First-principles data

With r²SCAN+rVV10, we obtain for the monoclinic MoTe₂(001)/PtS₂(0001) interface (remark: this method failed a lab check: work of separation) a work of separation W_sep of 0.344 J/m².

With r²SCAN+rVV10, we obtain for Cmcm Hf3AlN(001) on Pmc21 AlGaN2(100) [wurtzite (11-20)] a minimum atom–atom distance between film and substrate of 2.11 Å and a dipole potential step across the interface of -0.311 eV.

Calculations on V₂MoO₈(010) deposited on hexagonal MoTe₂(0001) with r²SCAN+rVV10 with HSE06 band edges yield a valence band lineup (V₂MoO₈ measured from MoTe₂) of -1.57 eV and a conduction band lineup (V₂MoO₈ measured from MoTe₂) of -0.830 eV.

With r²SCAN+rVV10 with HSE06 band edges, we obtain for Ca₂Sn(100) deposited on SrSe(100) a valence band lineup (Ca₂Sn measured from SrSe) of 2.75 eV and a conduction band lineup (Ca₂Sn measured from SrSe) of 0.186 eV.